Simulation summary

gaseous Ni(allyl), name: (allyl)nickel / binary-encounter-Bethe (BEB) theory on Hartree-Fock orbitals with an ωB97M-V threshold (remark: not checked against measurements; its ionization threshold is unsure; Hartree-Fock's electronic state may differ from DFT's) / maximum total ionisation cross section by electron impact: 10.3 Å² / electron ionization (EI) cross-section peak energy: 74 eV
NiAl (CsCl prototype), Σ3 (111)[1-10] symmetric tilt GB, O interstitial, one solute atom per 0.57 nm² / RPBE (remark: not checked against measurements) / interstitial segregation energy from bulk NiAl at the lowest-energy segregation site (negative if exothermic): -1.21 eV
amorphous HfO2 with 6.7 OH/nm², reaction [C6H6N]* + HfCp2Me2 → Me* + [C6H6N]Hf(C5H5)2Me (HfCp2Me2 = bis(cyclopentadienyl)dimethylhafnium) at a full inhibitor layer of aniline (bound by aniline + OH* → C6H6N* + H2O; 4.2 per nm²), 1.19 nm² cell, gas at 10 Pa / transition-state theory on r²SCAN+rVV10 (remark: not checked against measurements; one patch of a glass that a learned potential made; with estimated vibrations) / Arrhenius activation energy of the reaction from the adsorbed state at 250 °C: 2.36 eV / base-10 logarithm of the Arrhenius A factor for reaction from the adsorbed precursor state in s⁻¹ at 250 °C: 11.3 / log10 of the first-order rate constant for reaction of the adsorbed species, in s⁻¹, at 250 °C: -11.5 / log10 of the backward rate constant (s⁻¹) at 250 °C: -9.0 / kB T² d ln k_des/dT for the gaseous product at 250 °C: 0.91 eV / log10 of the product desorption prefactor in s⁻¹ (250 °C): 19.7
gaseous Cl2, name: chlorine / ωB97M-V//ωB97X-D3(BJ) / vertical ionisation energy (VIE): 11.46 eV / adiabatic ionization energy: 11.34 eV / EA (adiabatic): 2.45 eV
heterostructure of monolayer SnS2 on polar monolayer CuInP2Se6, √3×√3 on 1×1 cells, rotated by 30°, the polar layer strained to fit, the polar layer's dipole towards SnS2, which lies on its side with the Cu / rev-vdW-DF2 (remark: not checked against measurements) / energy per unit area required to separate the layers: 18.61 meV/Å^2 / interlayer spacing d (between the facing atomic planes): 3.060 Å / electrostatic potential difference (top vacuum minus bottom vacuum): 0.04 V
mercury–thallium neutral-atom pair in isolation, lowest electronic state found, relative to the separate atoms / scalar-relativistic r²SCAN (remark: not checked against measurements) / pair interaction energy at an interatomic distance of 0.45 Å: 8381.0 eV / pair interaction energy at an interatomic distance of 0.5 Å: 5847.8 eV / pair interaction energy at an interatomic distance of 0.6 Å: 3099.1 eV / pair interaction energy at an interatomic distance of 0.7 Å: 1764.9 eV / pair interaction energy at an interatomic distance of 0.8 Å: 1047.1 eV / pair interaction energy at an interatomic distance of 0.9 Å: 643.5 eV
short-circuited VN(111)/ZrO2(001)/VN(111) capacitor with a polar Pca2_1 film and N-terminated electrodes, 8 cation planes thick, rock-salt VN strained to fit the film, abrupt single-domain model, polarization counted from cubic fluorite, planes counted from the interface that the polarization points away from / r²SCAN+rVV10 (remark: not checked against measurements; the electrode is strained by up to 5.0%; an electrode reconstructed) / Bader charge averaged over the cations in cation plane 1: 2.63 e / Bader charge averaged over the cations in cation plane 2: 2.68 e / Bader charge averaged over the cations in cation plane 3: 2.68 e / Bader charge averaged over the cations in cation plane 4: 2.68 e / Bader charge averaged over the cations in cation plane 5: 2.68 e / Bader charge averaged over the cations in cation plane 6: 2.68 e
F2 adsorbed on TiN(111), with a full layer of O in the places of the next N, and H on one O in three, coverage 1.08 per nm², reacted: split into 2 × F (on Ti), 1 F-F bond opened / RPBE (remark: an idealized termination) / shortest F(adsorbate)-Ti(surface) bond length: 1.82 Å